First-principles data

ordered Cd0.5Zn0.5Te in P3m1, Al on the Zn site, biaxial ε∥ = +1.5% on (0001), doping level 1/9 | PBEsol (remark: doubtful) | substitution energy: 0.81 eV
ilmenite-type magnesium metagermanate | PBEsol | formation energy: -2.27 eV/atom [experimental value: MgGeO3 (phase not stated): formation enthalpy -1208.3 kJ/mol, or -2.5046 eV/atom (298 K)]
Cd4LaNaP4(100) surface in P2/m, 21.0 Å thin film | LDA | ionization potential: 4.53 eV
SiGe in Pmma, (100) surface, 9.8 Å film, hydrogen-capped | PBEsol | electron affinity: 3.51 eV
Ge7Si in R3, neutral Si vacancy, 32-atom cell, Ge-rich | r²SCAN (remark: doubtful: it includes the strain energy of another functional's geometry) | formation energy: 2.61 eV
CdMgO6Zn4 in P3m1, neutral Zn vacancy (site 1 of 4), simulation box of 36 atoms | PBEsol+D3 (remark: doubtful: the moment doesn't fit the electron count, so bands are partly filled on this k-mesh) | net spin moment of the cell: 1.794 μB | largest spin moment on one atom: 0.348 μB
C3LiN3Na2O3 in Cm | PBE | mean distance from Na to its 6 nearest neighbours: 2.481 Å
CoRu2Sn in Fm-3m, neutral Co antisite on the Sn site, 32 atoms per supercell, pure elements as reference | rSCAN (remark: doubtful: it includes the strain energy of another functional's geometry) | formation energy: 1.16 eV
In5PAs3Sb in Cm, neutral Sb-on-As antisite (site 1 of 3), 30-atom cell | r²SCAN | mean outward shift of the defect site's first shell of neighbours: 0.134 Å | largest shift of a host atom: 0.157 Å
C4Si3Ta in Cm, neutral Si vacancy (site 3 of 3), 24 atoms per supercell, pure elements as reference | MS2 (remark: doubtful: it includes the strain energy of another functional's geometry) | formation energy: 0.76 eV
BN in P-6m2, sheet, 2 layers | rev-vdW-DF2 (remark: doubtful) | electron affinity: 1.57 eV [experimental value: BN (cubic, F-43m): electron affinity -0.3 eV]
Al4CuNiW2 in P4/mmm | PBEsol | density of states within about 0.4 eV of the Fermi level: 0.760 states/eV per atom | shear modulus (Hill average): 62.81 GPa | Young's modulus (Hill average): 168.1 GPa | elastic constant C11: 226.8 GPa | elastic constant C12: 163.5 GPa | elastic constant C13: 142.0 GPa
AgCoGaO3(100) surface in Pmn2_1, 6.0 Å thin film | r2SCAN+rVV10 | density of states within about 0.2 eV of the Fermi level: 0.140 states/eV per atom | spin polarisation near the Fermi level: -69.16 % | largest spin moment on one atom: 2.431 μB
rutile tin dioxide(110) surface, 16.8 Å thin film | LDA (remark: doubtful: it includes the strain energy of another functional's geometry) | surface energy: 1.38 J/m2
KNa2S4Sb in I-42m | r2SCAN+D3(BJ) (remark: doubtful: it includes the strain energy of another functional's geometry) | formation energy: -1.07 eV/atom
SnSi2Ge3 in P3m1, Sb substituting for Ge (next to 1 Ge and 3 Sn), 1 in 12 | PET-MAD-S 1.6 (machine-learned potential) | substitution energy: 0.55 eV